ZrSi2O6 (space group C2/c)
functional: Boltzmann equation in r²SCAN
ratio of coherence conductivity κc to total lattice thermal conductivity κL at 600 K (BTE with the r2SCAN functional): 12.82 %
κL anisotropy (max/min) at 600 K from the r²SCAN phonon BTE: 1.69
600 K lattice thermal conductivity (LTC) in the lowest-κ direction from r2SCAN Boltzmann transport calculations: 3.55 W/(m K)
mean fractional phonon linewidth at T = 600 K from r²SCAN Boltzmann transport calculations: 2.71 %
lattice thermal conductivity (κxx + κyy + κzz)/3 at 600 K in r2SCAN: 4.43 W/(m K)

Lu2Si2O7 (space group P4_32_12)
functional: Boltzmann equation in r²SCAN
ratio of coherence conductivity κc to total lattice thermal conductivity κL at 600 K (BTE with the r2SCAN functional): 16.21 %
mean fractional phonon linewidth at T = 600 K from r²SCAN Boltzmann transport calculations: 2.83 %
lattice thermal conductivity (κxx + κyy + κzz)/3 at 600 K in r2SCAN: 3.39 W/(m K)

tetragonal VLaO4
functional: Boltzmann equation in r²SCAN
ratio of coherence conductivity κc to total lattice thermal conductivity κL at 600 K (BTE with the r2SCAN functional): 10.55 %
κL anisotropy (max/min) at 600 K from the r²SCAN phonon BTE: 1.42
600 K lattice thermal conductivity (LTC) in the lowest-κ direction from r2SCAN Boltzmann transport calculations: 3.53 W/(m K)
mean fractional phonon linewidth at T = 600 K from r²SCAN Boltzmann transport calculations: 4.14 %
lattice thermal conductivity (κxx + κyy + κzz)/3 at 600 K in r2SCAN: 4.03 W/(m K)

ZrSrO3 (space group Pnma)
functional: Boltzmann equation in r²SCAN
ratio of coherence conductivity κc to total lattice thermal conductivity κL at 600 K (BTE with the r2SCAN functional): 34.39 %
κL anisotropy (max/min) at 600 K from the r²SCAN phonon BTE: 1.03
600 K lattice thermal conductivity (LTC) in the lowest-κ direction from r2SCAN Boltzmann transport calculations: 2.17 W/(m K)
mean fractional phonon linewidth at T = 600 K from r²SCAN Boltzmann transport calculations: 7.27 %
lattice thermal conductivity (κxx + κyy + κzz)/3 at 600 K in r2SCAN: 2.2 W/(m K)

SrDy2O4 (space group Pnma)
functional: Boltzmann equation in r²SCAN
ratio of coherence conductivity κc to total lattice thermal conductivity κL at 600 K (BTE with the r2SCAN functional): 23.86 %
κL anisotropy (max/min) at 600 K from the r²SCAN phonon BTE: 2.13
600 K lattice thermal conductivity (LTC) in the lowest-κ direction from r2SCAN Boltzmann transport calculations: 1.70 W/(m K)
mean fractional phonon linewidth at T = 600 K from r²SCAN Boltzmann transport calculations: 6.12 %
lattice thermal conductivity (κxx + κyy + κzz)/3 at 600 K in r2SCAN: 2.35 W/(m K)